Calculated properties

Q: What does a collision-limit estimate on CCSD(T)//PBE0-D3(BJ) give for the gas-phase reaction [HfH4]2 → 2 HfH4 (remark: not checked against measurements)?
A: The log₁₀ of the upper-bound high-pressure-limit rate coefficient in s⁻¹ at 200 °C is -2.1, the log₁₀ of the upper-bound high-pressure-limit rate coefficient in s⁻¹ at 300 °C is 1.0 and the log₁₀ of the upper-bound high-pressure-limit rate coefficient in s⁻¹ at 400 °C is 3.2.

Task: estimate the a collision-limit estimate on PBE0-D3(BJ) result for the gas-phase reaction SiH3(NEt2) → SiH3 + NEt2 (remark: not checked against measurements).
Answer: log₁₀ of the upper-bound high-pressure-limit rate coefficient in s⁻¹ at 200 °C -19.7, log₁₀ of the upper-bound high-pressure-limit rate coefficient in s⁻¹ at 300 °C -13.1 and log₁₀ of the upper-bound high-pressure-limit rate coefficient in s⁻¹ at 400 °C -8.4

Q: What does a collision-limit estimate on PBE0-D3(BJ) give for the gas-phase reaction [Y(nPr)3]2 → 2 Y(nPr)3 (remark: not checked against measurements)?
A: The log₁₀ of the upper-bound high-pressure-limit rate coefficient in s⁻¹ at 200 °C is -3.2, the log₁₀ of the upper-bound high-pressure-limit rate coefficient in s⁻¹ at 300 °C is 0.8 and the log₁₀ of the upper-bound high-pressure-limit rate coefficient in s⁻¹ at 400 °C is 3.5.

Task: estimate the a collision-limit estimate on PBE0-D3(BJ) result for the gas-phase reaction Y(dmp)3 → Y(dmp)2 + dmp (dmp: 3-dimethylaminopropyl) (remark: not checked against measurements; the functionals disagree widely).
Answer: log₁₀ of the upper-bound high-pressure-limit rate coefficient in s⁻¹ at 200 °C -13.3, log₁₀ of the upper-bound high-pressure-limit rate coefficient in s⁻¹ at 300 °C -7.2 and log₁₀ of the upper-bound high-pressure-limit rate coefficient in s⁻¹ at 400 °C -2.9

Task: estimate the a collision-limit estimate on ωB97M-V//PBE0-D3(BJ) result for the gas-phase reaction GeH2(CO) → GeH2 + CO (remark: not checked against measurements).
Answer: log₁₀ of the upper-bound high-pressure-limit rate coefficient in s⁻¹ at 200 °C 9.8, log₁₀ of the upper-bound high-pressure-limit rate coefficient in s⁻¹ at 300 °C 11.0 and log₁₀ of the upper-bound high-pressure-limit rate coefficient in s⁻¹ at 400 °C 11.8

Task: estimate the a collision-limit estimate on CCSD(T)//PBE0-D3(BJ) result for the gas-phase reaction Pd(allyl)2 → Pd(allyl) + allyl (remark: not checked against measurements; the program warned about an electronic state).
Answer: log₁₀ of the upper-bound high-pressure-limit rate coefficient in s⁻¹ at 200 °C -15.0, log₁₀ of the upper-bound high-pressure-limit rate coefficient in s⁻¹ at 300 °C -8.8 and log₁₀ of the upper-bound high-pressure-limit rate coefficient in s⁻¹ at 400 °C -4.5

Q: What does a collision-limit estimate on r²SCAN-D4//PBE0-D3(BJ) give for the gas-phase reaction Ge(NEt2)4 → Ge(NEt2)3 + NEt2 (remark: not checked against measurements)?
A: The log₁₀ of the upper-bound high-pressure-limit rate coefficient in s⁻¹ at 200 °C is -6.8, the log₁₀ of the upper-bound high-pressure-limit rate coefficient in s⁻¹ at 300 °C is -1.8 and the log₁₀ of the upper-bound high-pressure-limit rate coefficient in s⁻¹ at 400 °C is 1.6.

Task: estimate the a collision-limit estimate on PBE0-D3(BJ) result for the gas-phase reaction SbCl2(hmds) → SbCl2 + hmds (hmds: bis(trimethylsilyl)amido) (remark: not checked against measurements).
Answer: log₁₀ of the upper-bound high-pressure-limit rate coefficient in s⁻¹ at 200 °C -11.8, log₁₀ of the upper-bound high-pressure-limit rate coefficient in s⁻¹ at 300 °C -6.1 and log₁₀ of the upper-bound high-pressure-limit rate coefficient in s⁻¹ at 400 °C -2.1

Q: What does a collision-limit estimate on CCSD(T)//PBE0-D3(BJ) give for the gas-phase reaction SrCl2 → SrCl + Cl (remark: not checked against measurements)?
A: The log₁₀ of the upper-bound high-pressure-limit rate coefficient in s⁻¹ at 200 °C is -35.7, the log₁₀ of the upper-bound high-pressure-limit rate coefficient in s⁻¹ at 300 °C is -26.7 and the log₁₀ of the upper-bound high-pressure-limit rate coefficient in s⁻¹ at 400 °C is -20.4.

Task: estimate the a collision-limit estimate on CCSD(T)//PBE0-D3(BJ) result for the gas-phase reaction Ti(MeCp)(OEt)3 → Ti(MeCp)(OEt)2 + OEt (remark: not checked against measurements).
Answer: log₁₀ of the upper-bound high-pressure-limit rate coefficient in s⁻¹ at 200 °C -20.6, log₁₀ of the upper-bound high-pressure-limit rate coefficient in s⁻¹ at 300 °C -13.3 and log₁₀ of the upper-bound high-pressure-limit rate coefficient in s⁻¹ at 400 °C -8.2

Q: What does a collision-limit estimate on ωB97M-V//PBE0-D3(BJ) give for the gas-phase reaction InI2 → InI + I (remark: not checked against measurements)?
A: The log₁₀ of the upper-bound high-pressure-limit rate coefficient in s⁻¹ at 200 °C is 5.2, the log₁₀ of the upper-bound high-pressure-limit rate coefficient in s⁻¹ at 300 °C is 6.9 and the log₁₀ of the upper-bound high-pressure-limit rate coefficient in s⁻¹ at 400 °C is 8.1.

Task: estimate the a collision-limit estimate on ωB97M-V//PBE0-D3(BJ) result for the gas-phase reaction GeMe3(NiPr2) → GeMe3 + NiPr2 (remark: not checked against measurements).
Answer: log₁₀ of the upper-bound high-pressure-limit rate coefficient in s⁻¹ at 200 °C -13.3, log₁₀ of the upper-bound high-pressure-limit rate coefficient in s⁻¹ at 300 °C -7.5 and log₁₀ of the upper-bound high-pressure-limit rate coefficient in s⁻¹ at 400 °C -3.4

Q: What does a collision-limit estimate on r²SCAN-D4//PBE0-D3(BJ) give for the gas-phase reaction BMe2(OMe) → BMe2 + OMe (remark: not checked against measurements)?
A: The log₁₀ of the upper-bound high-pressure-limit rate coefficient in s⁻¹ at 200 °C is -39.4, the log₁₀ of the upper-bound high-pressure-limit rate coefficient in s⁻¹ at 300 °C is -29.1 and the log₁₀ of the upper-bound high-pressure-limit rate coefficient in s⁻¹ at 400 °C is -21.9.

Task: estimate the a collision-limit estimate on ωB97M-V//PBE0-D3(BJ) result for the gas-phase reaction MoCl5(OiPr) → MoCl5 + OiPr (remark: not checked against measurements; unsure, as CCSD(T) disagrees).
Answer: log₁₀ of the upper-bound high-pressure-limit rate coefficient in s⁻¹ at 200 °C 0.8, log₁₀ of the upper-bound high-pressure-limit rate coefficient in s⁻¹ at 300 °C 4.1 and log₁₀ of the upper-bound high-pressure-limit rate coefficient in s⁻¹ at 400 °C 6.4

Q: What does a collision-limit estimate on r²SCAN-D4//PBE0-D3(BJ) give for the gas-phase reaction MoO2(OMe)2 → MoO2(OMe) + OMe (remark: not checked against measurements)?
A: The log₁₀ of the upper-bound high-pressure-limit rate coefficient in s⁻¹ at 200 °C is -24.7, the log₁₀ of the upper-bound high-pressure-limit rate coefficient in s⁻¹ at 300 °C is -17.0 and the log₁₀ of the upper-bound high-pressure-limit rate coefficient in s⁻¹ at 400 °C is -11.6.

Task: estimate the a collision-limit estimate on ωB97M(2)//PBE0-D3(BJ) result for the gas-phase reaction P(OH) → P + OH (remark: not checked against measurements).
Answer: log₁₀ of the upper-bound high-pressure-limit rate coefficient in s⁻¹ at 200 °C -24.4, log₁₀ of the upper-bound high-pressure-limit rate coefficient in s⁻¹ at 300 °C -17.4 and log₁₀ of the upper-bound high-pressure-limit rate coefficient in s⁻¹ at 400 °C -12.5

Q: What does a collision-limit estimate on ωB97M(2)//PBE0-D3(BJ) give for the gas-phase reaction Ti(NMe2)(OH)3 → Ti(OH)3 + NMe2 (remark: not checked against measurements)?
A: The log₁₀ of the upper-bound high-pressure-limit rate coefficient in s⁻¹ at 200 °C is -13.8, the log₁₀ of the upper-bound high-pressure-limit rate coefficient in s⁻¹ at 300 °C is -8.1 and the log₁₀ of the upper-bound high-pressure-limit rate coefficient in s⁻¹ at 400 °C is -4.1.

Task: estimate the a collision-limit estimate on PBE0-D3(BJ) result for the gas-phase reaction Sn(CH2tBu)Cl3 → SnCl3 + CH2tBu (remark: not checked against measurements).
Answer: log₁₀ of the upper-bound high-pressure-limit rate coefficient in s⁻¹ at 200 °C -9.7, log₁₀ of the upper-bound high-pressure-limit rate coefficient in s⁻¹ at 300 °C -4.4 and log₁₀ of the upper-bound high-pressure-limit rate coefficient in s⁻¹ at 400 °C -0.7

Q: What does a collision-limit estimate on ωB97M(2)//PBE0-D3(BJ) give for the gas-phase reaction PMe2 → PMe + Me (remark: not checked against measurements)?
A: The log₁₀ of the upper-bound high-pressure-limit rate coefficient in s⁻¹ at 200 °C is -14.0, the log₁₀ of the upper-bound high-pressure-limit rate coefficient in s⁻¹ at 300 °C is -8.5 and the log₁₀ of the upper-bound high-pressure-limit rate coefficient in s⁻¹ at 400 °C is -4.7.

Task: estimate the a collision-limit estimate on ωB97M-V//PBE0-D3(BJ) result for the gas-phase reaction Zr(nPr)(OMe)3 → Zr(OMe)3 + nPr (remark: not checked against measurements).
Answer: log₁₀ of the upper-bound high-pressure-limit rate coefficient in s⁻¹ at 200 °C -10.6, log₁₀ of the upper-bound high-pressure-limit rate coefficient in s⁻¹ at 300 °C -5.2 and log₁₀ of the upper-bound high-pressure-limit rate coefficient in s⁻¹ at 400 °C -1.4

Task: estimate the a collision-limit estimate on PBE0-D3(BJ) result for the gas-phase reaction SiI(NMe2)3 → Si(NMe2)3 + I (remark: not checked against measurements).
Answer: log₁₀ of the upper-bound high-pressure-limit rate coefficient in s⁻¹ at 200 °C -19.8, log₁₀ of the upper-bound high-pressure-limit rate coefficient in s⁻¹ at 300 °C -13.3 and log₁₀ of the upper-bound high-pressure-limit rate coefficient in s⁻¹ at 400 °C -8.8

Q: What does a collision-limit estimate on r²SCAN-D4//PBE0-D3(BJ) give for the gas-phase reaction [InPh3]2 → 2 InPh3 (remark: not checked against measurements)?
A: The log₁₀ of the upper-bound high-pressure-limit rate coefficient in s⁻¹ at 200 °C is 9.5, the log₁₀ of the upper-bound high-pressure-limit rate coefficient in s⁻¹ at 300 °C is 11.4 and the log₁₀ of the upper-bound high-pressure-limit rate coefficient in s⁻¹ at 400 °C is 12.6.

Q: What does a collision-limit estimate on ωB97M(2)//PBE0-D3(BJ) give for the gas-phase reaction [GaI3]2 → 2 GaI3 (remark: not checked against measurements; at the collision or kT/h limit)?
A: The log₁₀ of the upper-bound high-pressure-limit rate coefficient in s⁻¹ at 400 °C is 13.1.

Task: estimate the a collision-limit estimate on ωB97M-V//PBE0-D3(BJ) result for the gas-phase reaction Fe(dmae)3 → Fe(dmae)2 + dmae (dmae: 2-dimethylaminoethoxo) (remark: not checked against measurements; a ground state's spin is unsure).
Answer: log₁₀ of the upper-bound high-pressure-limit rate coefficient in s⁻¹ at 200 °C -7.1, log₁₀ of the upper-bound high-pressure-limit rate coefficient in s⁻¹ at 300 °C -2.2 and log₁₀ of the upper-bound high-pressure-limit rate coefficient in s⁻¹ at 400 °C 1.3

Task: estimate the a collision-limit estimate on ωB97M-V//PBE0-D3(BJ) result for the gas-phase reaction YCl2I → YCl2 + I (remark: not checked against measurements).
Answer: log₁₀ of the upper-bound high-pressure-limit rate coefficient in s⁻¹ at 200 °C -24.0, log₁₀ of the upper-bound high-pressure-limit rate coefficient in s⁻¹ at 300 °C -17.0 and log₁₀ of the upper-bound high-pressure-limit rate coefficient in s⁻¹ at 400 °C -12.0

Q: What does a collision-limit estimate on ωB97M(2)//PBE0-D3(BJ) give for the gas-phase reaction LaCl2(OH) → LaCl2 + OH (remark: not checked against measurements)?
A: The log₁₀ of the upper-bound high-pressure-limit rate coefficient in s⁻¹ at 200 °C is -42.3, the log₁₀ of the upper-bound high-pressure-limit rate coefficient in s⁻¹ at 300 °C is -32.0 and the log₁₀ of the upper-bound high-pressure-limit rate coefficient in s⁻¹ at 400 °C is -24.7.

Task: estimate the a collision-limit estimate on ωB97M-V//PBE0-D3(BJ) result for the gas-phase reaction GeI → Ge + I (remark: not checked against measurements; spin-orbit coupling is treated only roughly).
Answer: log₁₀ of the upper-bound high-pressure-limit rate coefficient in s⁻¹ at 200 °C -14.3, log₁₀ of the upper-bound high-pressure-limit rate coefficient in s⁻¹ at 300 °C -9.3 and log₁₀ of the upper-bound high-pressure-limit rate coefficient in s⁻¹ at 400 °C -5.8

Task: estimate the a collision-limit estimate on r²SCAN-D4//PBE0-D3(BJ) result for the gas-phase reaction Si(CF3)Cl3 → SiCl3 + CF3 (remark: not checked against measurements).
Answer: log₁₀ of the upper-bound high-pressure-limit rate coefficient in s⁻¹ at 200 °C -15.5, log₁₀ of the upper-bound high-pressure-limit rate coefficient in s⁻¹ at 300 °C -9.4 and log₁₀ of the upper-bound high-pressure-limit rate coefficient in s⁻¹ at 400 °C -5.1

Q: What does a collision-limit estimate on r²SCAN-D4//PBE0-D3(BJ) give for the gas-phase reaction SeI2 → SeI + I (remark: not checked against measurements; spin-orbit coupling is treated only roughly)?
A: The log₁₀ of the upper-bound high-pressure-limit rate coefficient in s⁻¹ at 200 °C is -0.4, the log₁₀ of the upper-bound high-pressure-limit rate coefficient in s⁻¹ at 300 °C is 2.4 and the log₁₀ of the upper-bound high-pressure-limit rate coefficient in s⁻¹ at 400 °C is 4.4.

Q: What does a collision-limit estimate on r²SCAN-D4//PBE0-D3(BJ) give for the gas-phase reaction W(CO)3 → W(CO)2 + CO (remark: not checked against measurements)?
A: The log₁₀ of the upper-bound high-pressure-limit rate coefficient in s⁻¹ at 200 °C is -13.2, the log₁₀ of the upper-bound high-pressure-limit rate coefficient in s⁻¹ at 300 °C is -7.7 and the log₁₀ of the upper-bound high-pressure-limit rate coefficient in s⁻¹ at 400 °C is -3.7.

Task: estimate the a collision-limit estimate on r²SCAN-D4//PBE0-D3(BJ) result for the gas-phase reaction GeH3(SiMe3) → GeH3 + SiMe3 (remark: not checked against measurements).
Answer: log₁₀ of the upper-bound high-pressure-limit rate coefficient in s⁻¹ at 200 °C -14.2, log₁₀ of the upper-bound high-pressure-limit rate coefficient in s⁻¹ at 300 °C -8.6 and log₁₀ of the upper-bound high-pressure-limit rate coefficient in s⁻¹ at 400 °C -4.6

Task: estimate the a collision-limit estimate on ωB97M(2)//PBE0-D3(BJ) result for the gas-phase reaction GaMe2Br → GaMe2 + Br (remark: not checked against measurements).
Answer: log₁₀ of the upper-bound high-pressure-limit rate coefficient in s⁻¹ at 200 °C -27.8, log₁₀ of the upper-bound high-pressure-limit rate coefficient in s⁻¹ at 300 °C -20.1 and log₁₀ of the upper-bound high-pressure-limit rate coefficient in s⁻¹ at 400 °C -14.6